With HSE06-D3(BJ)//r²SCAN+rVV10, we obtain for a neutral Se atom on Ge's site in Cl-terminated Ge(110) (in-plane supercell area 1.36 nm²) (remark: r2SCAN+rVV10 missed its lab check; includes the strain of a crowded layer) a surface segregation energy referenced to layer 6, negative if favored of -0.92 eV and a fourth-layer segregation energy, referenced to the sixth layer, negative if favourable of -0.05 eV. With r²SCAN+rVV10, we obtain for a neutral N atom on Si's site in Cl-covered Si(110) (1.25 nm² cell) (remark: this method missed its lab check; includes a rearrangement of the surface; includes the strain of a crowded layer; other bonds change too; the dopant has lost some of that site's bonds) a surface segregation energy referenced to layer 6, negative if favored of -0.88 eV. With rev-vdW-DF2//r²SCAN+rVV10, we obtain for a neutral Ge atom on Ga's site in GaAs(110) surface without adsorbates (in-plane supercell area 1.35 nm²) (remark: r2SCAN+rVV10 missed its lab check) a surface segregation energy referenced to layer 6, negative if favored of -0.64 eV, a ΔE_seg from layer 6 to layer 2, negative when the atom prefers layer 2 of -0.13 eV, an E_seg(6→3), negative = favourable of -0.17 eV and a fourth-layer segregation energy, referenced to the sixth layer, negative if favourable of 0.02 eV.